Calculations on a Hf atom (bonded to 6 O at 2.00 to 2.25 Å; 2.3 Å from the defect's centre; 4.0 Å into the monoclinic HfO2 from the interface) at an O vacancy (charge +2; 5.9 Å into the monoclinic HfO2 from the interface) in a stack of m-HfO₂(001)/a-SiO₂ heterostructure with r2SCAN ΔSCF on HSE06 geometries (remark: atoms' shifts narrowly missed their lab check; one small model of the interface; the frozen core made Hf's shifts 21% too large in test molecules) yield a change in the same atom's Hf 4f binding energy on introducing the defect of 0.53 eV.
With r2SCAN ΔSCF on HSE06 geometries, we obtain for a Hf atom (bonded to 6 O at 1.92 to 2.23 Å; 3.0 Å from the defect's centre; 5.9 Å into the amorphous HfO2 from the other interface) at interstitial H (charge +1; 4.7 Å into the amorphous HfO2 from the interface) in a stack of amorphous Al₂O₃ capped with amorphous HfO₂ (remark: atoms' shifts narrowly missed their lab check; one small model of the interface; the frozen core made Hf's shifts 21% too large in test molecules) a ΔBE(Hf 4f) vs. the interior mean of defect-free amorphous HfO₂ of -0.16 eV.